Calculated properties

Compound & Space group & System & Theory & Remark & Result & expt. \\
\hline
hexagonal close-packed elemental ruthenium & - & strained +3.38% in shear between [0001] and [1-100] & DFT (PBE) & - & frequency of the lowest Γ-point optical mode (negative values denote imaginary frequencies) 188.6 cm⁻¹ & - \\
TaNbSe2S2I4 & - & sheet, +0.75% uniaxial strain in its plane, at right angles to a shortest lattice vector & HSE06@PBE & - & computed minimum direct energy gap 2.259 eV & - \\
rutile-type magnesium difluoride & - & starting from the rutile prototype & PBE0 & - & computed minimum direct energy gap 9.855 eV & optical gap 11.8 eV (single crystal, approximate one-photon absorption edge) \\
stage-2 lithiated graphite (LiC12) & - & - & DFT (r2SCAN) & - & DOS near EF (about ±0.4 eV) 0.121 states/eV per atom & - \\
AlB2-type VB2 & P6/mmm & -2% biaxial strain in the (0001) plane & BLYP & - & frequency of the lowest Γ-point optical mode (negative values denote imaginary frequencies) 433.2 cm⁻¹ & - \\
BaPd2PAs & P4mm & strained +4.5% in shear between [001] and [100] & PET-OMat-S (machine-learned potential) & - & energy relative to the unstrained structure 3.183 meV/atom; τ_shear 1.051 GPa & - \\
B8N7Sb & Fmm2 & - & DFT-LDA & - & ΔEf -0.62 eV per atom & - \\
Ti2NbN3 & P-3m1 & +0.75% uniaxial strain parallel to [0001] & PET-OMat-S (machine-learned potential) & - & volume per atom 10.1 Å³/atom & - \\
Ga3AlNAs3 & Pm & - & DFT (PBEsol) & - & volume per atom 19.3 Å³/atom & - \\
ZrPtSe4 & P2/m & under 3 GPa & LAK & - & computed band-gap energy 0.00 eV & - \\
ruthenium monosilicide & P63/mmc & B4-type starting model & rSCAN & doubtful: it includes the strain energy of another functional's geometry & total-energy difference E − E_P213 617.9 meV/atom & - \\
Na2PbGeS4 & C2/m & - & DFT (PBE) & - & a 13.52 Å; cell parameter along the b axis 3.830 Å; c 7.070 Å; density ρ 4.199 g cm⁻³; average nearest-neighbour interatomic distance 2.620 Å; conventional unit-cell parameter β 101.3 deg & - \\
PdPtGe2 & P4mm & P4mm starting geometry & DFT (PBEsol) & - & volume per atom 15.6 Å³/atom & - \\
NbSn2S3Se3 & P3m1 & -1.5% biaxial strain parallel to (0001) & PBE+D3(BJ) & - & a 3.569 Å; c 17.82 Å; density ρ 5.604 g cm⁻³; average nearest-neighbour interatomic distance 2.589 Å; smallest first-neighbour distance of tin 2.557 Å; longest Sn bond length in the first coordination shell 2.653 Å & - \\
FeB-type YPt & - & +2.4% uniaxial strain parallel to [001] & DFT (PBEsol) & - & computed band-gap energy 0.00 eV & - \\
ZrTaTi2Si4 & Pmm2 & under 9 GPa & PET-OMat-S (machine-learned potential) & - & volume per atom 15.1 Å³/atom & - \\
tetragonal zirconium oxide & - & +3% uniaxial strain parallel to [110] & DFT (PBEsol) & - & frequency of the lowest Γ-point optical mode (negative values denote imaginary frequencies) 77.23 cm⁻¹; average high-frequency dielectric constant 5.618; orientationally averaged refractive index in the long-wavelength limit 2.370 & ZrO2 (tetragonal, P42/nmc): refractive index 2.05 (film, visible region, approximate); unstrained ZrO2 (tetragonal, P42/nmc): electronic permittivity 4.9 (orientation average) \\
Ta2Ni3Si & P63/mmc & - & DFT (PBE) & - & largest single-site spin moment (m_max) 0.000 μ_B & - \\
CdSnCl6 & - & 2D form & HSE06+D3(BJ) & - & computed band-gap energy 4.31 eV & - \\
Ga2AlSb3 & I-4m2 & - & DFT-LDA & without LO-TO splitting & highest phonon wavenumber at q = 0 (without LO–TO splitting) 336 cm⁻¹ & - \\
MnCoB2 & Pmn21 & +1.2% uniaxial strain parallel to [001] & DFT (PBE) & - & a 3.014 Å; cell parameter along the b axis 5.283 Å; c 4.060 Å; density ρ 6.960 g cm⁻³; average nearest-neighbour interatomic distance 1.970 Å; smallest first-neighbour distance of boron 1.820 Å & - \\
germanium antimonide & Fm-3m & - & DFT (PBE) & - & bulk modulus B 59 GPa & - \\
BaFBr & F-43m & under 4 GPa & DFT-LDA & - & frequency of the lowest Γ-point optical mode (negative values denote imaginary frequencies) 98.95 cm⁻¹ & - \\
tungsten(IV) selenide & - & 2D form & hybrid DFT (HSE06) & - & computed minimum direct energy gap 2.188 eV & - \\